Formula	Case	Theory	Remark	Result
rutile-based superlattice of TiO2 and ZrO2 layered parallel to the (001) plane	2 and 1 cation planes in turn, stress-free, space group C2/c	r²SCAN+rVV10	not checked against measurements; the rutile cell can't hold a distortion that may lower it; its symmetry isn't settled	calculated energy gap 2.6 eV
Ca and Zr co-doped wurtzite GaN (8.33% and 8.33% of cation sites, respectively)	(0001) film at +2% biaxial strain, one quasi-random Ga40Ca4Zr4N48 cell	PBEsol	the same calculation in HSE06 missed its lab check	calculated energy gap (counting any defect levels) 1.5 eV